{"compound": "FeTe5", "space_group": "C2/m", "method": "HSE06", "remark": "doubtful", "electronic DOS in a window of about ±0.4 eV centered on the Fermi energy [states/eV per atom]": 0.296, "largest on-site spin moment [μB]": 3.492}
{"compound": "TiCuAg", "space_group": "P63/mmc", "method": "r2SCAN", "electronic DOS in a window of about ±0.4 eV centered on the Fermi energy [states/eV per atom]": 0.712, "highest phonon frequency at q = 0 for the cell used in the calculation [cm⁻¹]": 219.6, "ΔH_mix relative to TiCu2 (P6/mmm) and TiAg2 (P6/mmm) [meV/atom]": 34.03}
{"compound": "TiIrPt2", "space_group": "P4/mmm", "method": "PBEsol", "electronic DOS in a window of about ±0.4 eV centered on the Fermi energy [states/eV per atom]": 0.499}
{"compound": "Nb2Ni3RhAl6", "space_group": "I4mm", "method": "SG4", "electronic DOS in a window of about ±0.4 eV centered on the Fermi energy [states/eV per atom]": 0.481}